DFT results

Within r2SCAN meta-GGA, Co15Ni2Sn [P4/nmm, no. 129] is found to have a ΔH_f of 0.01 eV per atom.